Computed values

Pd2Si (dipalladium silicide) (P-62m, No. 189), migration of the He interstitial, highest saddle point for diffusion in the (001) plane, He coordinated by 3 Pd by r2SCAN → vibrational energy ħω of He in the fixed host (lower of two modes across the path) 71 meV, vibrational energy ħω of He in the fixed host (higher of two modes across the path) 99 meV
TiC (titanium monocarbide) (Fm-3m, No. 225), He bound to the C vacancy, He with 6 Ti and 12 C neighbors by r2SCAN → vibrational energy ħω of He in the fixed host (lowest of three modes) 35 meV, vibrational energy ħω of He in the fixed host (middle of three modes) 35 meV, vibrational energy ħω of He in the fixed host (highest of three modes) 35 meV